Simulation summary

Crystal, Space group, Method, Remark, Formation energy from the elements [eV per atom]
CaYSe2, R-3m, SevenNet-l3i5 (machine-learned potential), -, -1.87
CdHgSeTe, Pm, PET-OMat-S (machine-learned potential), -, -0.35
InAl2PAs2, I-4m2, MS2, -, -0.50
In3GaN2SbP, Cm, optB88-vdW, doubtful: it includes the strain energy of another functional's geometry, 0.07
TaTiRh4Al6, I4/mmm, r2SCAN, -, -0.90
CoAsS, Pmn21, PET-OMat-S (machine-learned potential), -, -0.44
Al6N2P2SbAs, P1, r2SCAN+SOC, doubtful: it includes the strain energy of another functional's geometry, -0.67
Ti8Pb3Ge, Imm2, PBEsol, -, -0.22